Computed values

Q: What does HISS give for a regular Ge-Ge bond with an added O atom near the nitrided GeO$_{2}$/Ge(001) interface (1.1 Å into the Ge from interface 2) (remark: one site in one model; one charge is only metastable; the defect moves or rebonds away from this site; its rebonding leaves an atom further out short of a bond; the same calculation in HSE06 missed its lab check)?
A: The ε(+2/0) − E$_{VBM}$, Ge is -0.43 eV.

Task: estimate the r2SCAN+rVV10//rev-vdW-DF2 result for the reaction CH3OH* → CH2OH* + H* on Ru(10-15) precovered with 5.9 C2H5 per nm² (1.35 nm² cell) (remark: not checked against measurements; the layer rearranges into a higher form than its reference, and a lower one may exist; the layer rearranges into a lower form than its reference; the layer has a lower arrangement that the search missed; the search may have missed a lower arrangement of the layer).
Answer: reaction energy at infinite separation of the adsorbed species -0.08 eV

Task: estimate the GGA-PBEsol result for the band of the Ga-O stretch of O bonded to Ga and W (mixed with the W-O stretch of O bonded to Ga and W; one mode per cell) at the reacting site after the step O-WF5* + H2O → O-WF4(OH)* + HF (earlier: WF6 binds at O-H and loses F as HF) on amorphous InGaZnO4 with 6.9 OH per nm² (1.2 nm² cell) (remark: not checked against measurements; one small patch, and a learned potential made the glass; the product may have lower forms; less sure, as it couples to atoms that were held; rough, from few k-points).
Answer: absolute IR intensity A per cell (E ∥ surface, both directions summed) 83 km/mol

Task: estimate the LAK on r2SCAN geometries result for an O atom (bonded to 2 In and 1 Zn; 2.35 Å from the defect) at an O vacancy holding one H (charge -1; as H on metal; the missing O was bonded to 2 In and 2 Zn; nearest metals Zn at 1.7 Å, In at 2.2 Å, Zn at 2.3 Å, In at 2.6 Å and Zn at 3.7 Å) in amorphous In-Ga-Zn-O (In:Ga:Zn = 3:1:1) (remark: such values missed their lab check; a learned potential made the glass; it may ionize in a larger cell; metals trap two of the electrons, and in HSE06 such forms are almost never as stable as charge +1).
Answer: ¹⁷O QCC (C_Q) 4.96 MHz

Q: What does r²SCAN give for a Si dangling bond (backed by two O and one Si) near the interface of SiO2 on Si(110) (1.4 Å into the amorphous SiO2 from interface 1, total charge -1, reaction: Si-H → bare Si + H in a nearby bond) (remark: one path at one site in one model; the bonds that change differ from those named; a carrier stays in the bands, so the reacting atoms have another charge; the same calculation in HSE06 missed its lab check)?
A: The reaction energy is 2.58 eV.

Q: What does HSE give for a Si dangling bond (backed by two Si and one O) with added O near the interface of HfO2 on Si(001) (0.6 Å into the Si from interface 2, the lower (001) face of Si against HfO2) (remark: one site in one model; the site was built around H, so may be tight; a lower structure may be missing; the passivant also bonds to other atoms; not checked against measurements)?
A: The passivation energy E$_{pass}$ vs. molecular O$_{2}$ (E$_{F}$ = E$_{v}$ + E$_{g}$/2 of Si, exothermic if negative) is -4.32 eV and the defect passivation reaction energy from H$_{2}$O evolving H$_{2}$, exothermic negative, E$_{F}$ at midgap of Si is -1.70 eV.

Q: What does a mean-field microkinetic model on optB88-vdW//rev-vdW-DF2 (worse than guessing on published processes) give for thermal atomic layer deposition of molybdenum on Mo(321) from Mo(ethylbenzene)2 with N$_{2}$H$_{4}$ as the co-reactant (doses: 10 Pa for 2 s then 100 Pa for 10 s, with 5 s purges, PhEt: ethylbenzene) (remark: this model missed its lab check; every site acts as a step edge in the model; the precursor already loosens a ligand as it lands; the model has no sink for the precursor's carbon, so any that stays limits growth; saturation is unsure, as dense layers rebuild the surface; no growth of Mo, with solid MoN favoured; that may be false, as this functional puts deposition too far uphill; the lack of growth may be false, as a ligand can't leave in the model)?
A: The net Mo gain per ALD cycle at a substrate temperature of 100 °C is 0.00 atoms/nm².

Q: What does r2SCAN on HSE06 geometries give for interstitial cobalt (Co$_{i}$) in germanium-I (at the measured lattice, charge +1, spin 1, about Td symmetry, nucleus: Ge with 4 Ge at 2.45 to 2.49 Å and 1 Co at 2.53 Å, 2.53 Å from the atom with the most spin, mean of 4 alike)?
A: The spin density integrated over the atom's Voronoi cell is 0.026 electrons.

Task: estimate the DD-r2SCAN result for Mn on Ga's site next to interstitial H in wurtzite GaN [P63mc] (in its lowest form at each charge) (remark: the pair may not be bound; not checked against measurements).
Answer: lowest principal value of the force dipole tensor at defect charge q = +2, Fermi level at the top of the valence band (positive when it dilates the crystal) 9.3 eV, intermediate principal value of the elastic dipole tensor (positive = expansive) for charge state +2, Fermi level at the VBM 9.3 eV and P$_{1}$ in the +2 charge state for E$_{F}$ = E$_{v}$ (elastic dipole principal values ordered P$_{1}$ ≥ P$_{2}$ ≥ P$_{3}$, positive for dilatation of the crystal) 10.8 eV

Q: What does harmonic transition-state theory on rev-vdW-DF2 give for WCl$_{6}$* → WCl$_{5}$* + Cl* on I-precovered, Si-terminated tetragonal WSi$_{2}$(112) (4.8 I/nm²) (1.24 nm² cell) (remark: this method missed its lab check on clean surfaces' barriers; the layer rearranges into a higher form than its reference, and a lower one may exist; the saddle has no imaginary mode on a rigid slab; may be too fast, as any rise to the separated fragments isn't counted)?
A: The log10 k$_{f}$(200 °C) in s⁻¹ is 9.5, the log10 k$_{f}$(300 °C) in s⁻¹ is 10.1 and the log10 k$_{f}$(400 °C) in s⁻¹ is 10.5.

Q: What does ωB97M-V//ωB97X-D3(BJ) give for the gas-phase dissociation MoCl5(hmds)⁻ → MoCl4(hmds) + Cl⁻ (hmds: bis(trimethylsilyl)amido) (remark: not checked against measurements; far from the other functionals)?
A: The energy of dissociation at 0 K is 1.44 eV.

Task: estimate the HSE result for Si on N's site next to Ti on Si's site in β-Si3N4 [P63/m] (charge +3, spin 1, on the N site with 3 Si at a mean 1.74 Å, about Cs symmetry, nucleus: Ti with 6 N at 2.47 to 2.61 Å and 3 Si at 2.71 to 2.80 Å, part of the defect and with the most spin) (remark: transition-metal guests' couplings missed their lab check; much of the isotropic part may be the PAW potential's error; the orbital term is left out, and may be large).
Answer: ⁴⁷Ti Fermi contact term a$_{iso}$ 26.2 MHz